La5Pd2Al (#69) was studied in r²SCAN, where its DOS near E_F (about ±0.4 eV) equals 1.075 states/eV per atom.
Within DSH, a neutral zirconium monovacancy (next to 2 S and 4 Se) in ordered Hf0.5Zr0.5S0.5Se1.5 (#10) (24-atom host supercell) is found to have a theoretical largest gap near E_F of 1.251 eV and a theoretical E_LUMO − E_HOMO of 1.251 eV.
Within r²SCAN, a neutral iridium monovacancy (site 1 of 3) in V2Ru3Ir3 (#6) (32-atom host supercell) is found to have a DOS near E_F (about ±0.4 eV) of 0.900 states/eV per atom.
K2PbSnAs2(11-20) (#156) (d_slab = 8.4 Å) was studied in HSE06, where its theoretical E_gap equals 1.04 eV.
Within HISS, BaCa2P2(10-11) (#164) (d_slab = 7.2 Å) is found to have a theoretical E_gap of 2.50 eV.
Ca3N (#193) was studied in HSEsol, where its DOS near E_F (about ±0.4 eV) equals 0.396 states/eV per atom.
Within r2SCAN+D3(BJ), the (11-20) surface of MgZnGa (P-6m2) (8.7 Å film) is found to have a work function Φ of 4.26 eV.
MnCoSe2 (P-4m2) was studied in rVV10 (remark: doubtful), where its bulk modulus B_0 equals 33 GPa.
A substitutional manganese impurity at the aluminum site in NiAs-type AlAs (1 in every 18 substituted) was studied in PBEsol+DMFT, where its largest persistent d-electron local moment in the paramagnet equals 3.537 μ_B and its largest instantaneous d-shell moment m_inst equals 3.699 μ_B.
Within GGA-PBEsol, the (11-20) surface of Y3C (R-3m) (5.3 Å film) is found to have a surface energy per unit area of 1.31 J/m2.
Au3AgCu2(110) (#123) (d_slab = 8.0 Å) was studied in r2SCAN+SOC, where its work function Φ equals 4.85 eV.
Within HSE06+D3(BJ), a 2D form of Hf2TaSe3Te3 (#8) (2 layers thick) is found to have a work function Φ of 4.75 eV.
Within r²SCAN, a (10-11) surface slab of SrO (t ≈ 15 Å, outermost O atoms replaced with Se) is found to have an electron affinity of 5.34 eV.
A 2D form of HfNb2Se6 (#12) (2 layers thick) was studied in HSE06+D3(BJ), where its DOS near E_F (about ±0.2 eV) equals 0.382 states/eV per atom.
Within PET-OMat-S (machine-learned potential), the (101) surface of Pd3CuIn2 (P4/mmm) (9.2 Å film) is found to have a surface energy per unit area of 1.22 J/m2.
InGa2B2P5 (#160) was studied in mBEEF, where its theoretical E_gap equals 0.52 eV.
A neutral Ba vacancy in BaZnIn3 (I4mm) (25-atom cell, from the pure elements) was studied in GGA-PBEsol, where its defect formation enthalpy ΔH_f equals 3.25 eV.
Within GGA-PBEsol, a substitutional sulfur impurity at the selenium site (next to 2 Sn and 1 V) in a sheet of VSnSe4 (4.17% S-doped) (remark: doubtful: the run may have ended in a false, metastable or unconverged electronic or spin state) is found to have a DOS near E_F (about ±0.4 eV) of 0.429 states/eV per atom, a spin polarization P close to the Fermi level of 21.71 %, a total magnetic moment per cell of 6.42 μ_B and a highest spin moment of any atom of 1.182 μ_B.
Within SOGGA, a neutral nickel monovacancy (site 5 of 5) in MnNi14Sn (#123) (32-atom host supercell) is found to have a DOS near E_F (about ±0.4 eV) of 1.384 states/eV per atom, a spin polarization P close to the Fermi level of -39.84 %, a total magnetic moment per cell of 19.06 μ_B and a highest spin moment of any atom of 3.325 μ_B.
Within r²SCAN, KFeAlH6 (#5) is found to have a volume per atom of 10.3 Å³ per atom.
A substitutional arsenic impurity at the selenium site (site 1 of 2) in SrCa5Se6 (#12) (1 in every 18 substituted) was studied in DD-r2SCANH, where its theoretical largest gap near E_F equals 1.547 eV, its theoretical E_LUMO − E_HOMO equals 1.454 eV and its total magnetic moment per cell equals 1 μ_B.
Ni3Cu5 (Fmmm) was studied in GGA-PBEsol, where its theoretical E_gap equals 0.00 eV.
A substitutional iron impurity at the chromium site in CrMnAl (#107) (1 in every 9 substituted) was studied in HSE06, where its DOS near E_F (about ±0.4 eV) equals 0.504 states/eV per atom.
BaPdSn3(100) (#107) (d_slab = 7.3 Å) was studied in GGA-PBEsol (remark: doubtful), where its work function Φ equals 3.79 eV.
Within r2SCAN+SOC, a neutral Zr-on-W antisite in ZrWO4 (I41/amd) (24-atom cell, from the pure elements) (remark: doubtful: it includes the strain energy of another functional's geometry) is found to have a defect formation enthalpy ΔH_f of -6.38 eV.
Within r²SCAN, a neutral Ru vacancy (next to 8 Ru, 2 Ta and 2 Ti) in TiTaRu6 (P4/mmm) (32-atom cell) is found to have a DOS near E_F (about ±0.4 eV) of 1.069 states/eV per atom.
A neutral gallium antisite on the hafnium site (6-fold site) in Hf3GaC2 (#194) (36-atom cell, μ_i = μ_i(pure element)) was studied in HSE06 (remark: doubtful: it includes the strain energy of another functional's geometry), where its defect formation enthalpy ΔH_f equals 5.64 eV.
Within r2SCAN+rVV10, Sc2Co2Si (#15) (remark: doubtful: it includes the strain energy of another functional's geometry) is found to have an E_f of -0.53 eV per atom.
The (100) surface of Zr2Co2Al (Immm) (8.0 Å film) was studied in HSE12s (remark: doubtful: it includes the strain energy of another functional's geometry), where its surface energy per unit area equals 1.97 J/m2.
Within PET-OMat-S (machine-learned potential), a neutral cobalt monovacancy (next to 8 Co and 4 Cu) in Co5Cu3 (#42) (Co-rich case, periodic cell with 32 atoms) is found to have a defect formation enthalpy ΔH_f of 1.47 eV.
Within PBEsol+DMFT, a substitutional gold impurity at the mercury site in HgCr2Se4 (#141) (1 in every 4 substituted) is found to have a largest persistent d-electron local moment in the paramagnet of 3.267 μ_B and a largest instantaneous d-shell moment m_inst of 3.478 μ_B.
Ba3NbFe2O9 (P-3m1) was studied in HSE06, where its DOS near E_F (about ±0.4 eV) equals 0.096 states/eV per atom, its spin polarization P close to the Fermi level equals 100 % and its highest spin moment of any atom equals 3.981 μ_B.